| compound | system | method | remark | result |
|---|---|---|---|---|
| bilayer of α-In2Se3-type In2S3 (fourfold side down) sliding from AbBcA BcCaB to AbBcA CaAbC stacking | stacking listed bottom to top, anions in uppercase | rev-vdW-DF2 | not checked against measurements; rough, as the gap is nearly or fully closed; a layer's own planes slip at some shifts, so it may keep its form only by symmetry; this method probably binds layers somewhat too strongly | interlayer binding energy (in AbBcA BcCaB stacking) 16.59 meV/Å² |
| monoclinic HfO2 | complex formed by a substitutional Ta impurity at the Hf site and a substitutional Ba impurity at the Hf site (TaHf–BaHf), charge 0, spin 1/2, about C1 symmetry, nucleus: Ta with 7 O at 1.85 to 2.24 Å, part of the defect, 4.68 Å from the atom with the most spin | PBEsol on HSE06 geometries | transition-metal guests' couplings missed their lab check; this charge is never the stable one; the isotropic part lacks core polarization | axial ¹⁸¹Ta hyperfine coupling b (A∥ = a + 2b) 0.09 MHz |
| rearranged form of amorphous InGaZnO4 with OH, then modified (OH replaced by Cl: 3.4 per nm²) | recoil ejection of Zn from the surface, kick along the outward normal to the Zn atom, which has 3 Zn-O and 1 Zn-Cl bonds to the surface and lies 1.79 Å below the highest atom, 1.16 nm² cell at 0 K | r²SCAN molecular dynamics | not checked against measurements; it probably has to squeeze past another atom; a learned potential made the glass | threshold recoil energy (at which the Zn leaves as ZnO) 14.2 eV |
| wurtzite ZnO(10-10) face after fluorination to 11.9 F atoms per nm² | surface Zn atom (bonded to 2 F and 2 O, and to O of the adsorbate; 1.0 Å below the adsorbate-free surface's top heavy atom) beside reacted hexafluoroacetylacetone (enol) (split into C5HF6O2 (on Zn) and H (on O)), θ = 0.75 nm⁻² | r²SCAN ΔSCF on r²SCAN+rVV10 geometries | its lab check passed, but had no case like this; the surface is metastable, as it has a lower form; other products may be lower | core-level Zn 2p3/2 binding-energy shift (relative to the substrate's own line) 0.39 eV; initial-state part of the Zn 2p3/2 shift (relative to the substrate's own line) -0.28 eV; final-state (screening) part of the Zn 2p3/2 shift (relative to the substrate's own line) 0.67 eV |
| m-phase ZrO2(010) film between TiN(001) contacts | O on N's site (in the electrode's outer plane; nearest its centre are O at 0.0 Å, Ti at 2.1 Å and Ti at 2.2 Å) in a stack | PBEsol on r²SCAN geometries | atoms' shifts narrowly missed their lab check; one small model of the interface; the stack has a lower, rebuilt form; the stack's own moments are left out | initial-state Ti 2p binding-energy shift caused by the defect (one atom 2.1 Å from the defect's centre) 0.18 eV; initial-state Ti 2p binding-energy shift caused by the defect (mean over 3 atoms 2.2 Å from the defect's centre) 0.05 eV; initial-state Ti 2p binding-energy shift caused by the defect (one atom 2.3 Å from the defect's centre) -0.01 eV; initial-state O 1s binding-energy shift caused by the defect (one atom 2.8 Å from the defect's centre) 0.03 eV; initial-state N 1s binding-energy shift caused by the defect (mean over 2 atoms 2.9 Å from the defect's centre, the lower in value of 2 sorts there) -0.06 eV; initial-state N 1s binding-energy shift caused by the defect (mean over 2 atoms 2.9 Å from the defect's centre, the higher in value of 2 sorts there) 0.04 eV |
| amorphous oxide with a metal composition of In:Ga:Zn = 3:2:1 | O atom (bonded to 4 In; 3.08 Å from the defect) at an O vacancy (charge 0; the missing O was bonded to 3 In and 1 Ga; nearest metals In at 1.9 Å, In at 2.1 Å, In at 2.4 Å, Ga at 2.4 Å and Ga at 3.7 Å) | HSE06 on r²SCAN geometries | such values missed their lab check; a learned potential made the glass; it may ionize in a larger cell | quadrupole coupling C_Q of ¹⁷O -1.94 MHz |
| Si(100)-(2×1), with one OH and one H on each dimer, and every OH on the same side of the row, after 3.4 exchanges per nm² of OH for Cl | one impact of a neutral 25 eV Ar atom, normal incidence aimed 1.39 Å from Cl and 1.74 Å from Si, these being 1.9 Å above and 0.1 Å below the top respectively, slab at 0 K, at F_max on the projectile | RPBE on r²SCAN geometries | not checked against measurements; one trajectory, not a mean | potential energy (relative to the slab at rest and the projectile far away) 6.48 eV |
| O vacancy near the Al2O3/As-terminated GaAs(001) interface | 4.7 Å inside the amorphous Al2O3 layer from interface 1, the top As-terminated (001) GaAs face, 2 Al neighbours bonded | HSE | one site in one model; one charge is only metastable; a lower structure may be missing; this method missed its lab check; includes rebonding | mass-weighted displacement ΔQ between the charge states (+2/0) 19.8 amu^½ Å |